tetragonal GdBiP$_2$O$_8$ (I$\bar{4}$m2) was studied in r²SCAN, where its rigidity modulus equals 45 GPa and its elastic modulus (E) equals 123 GPa.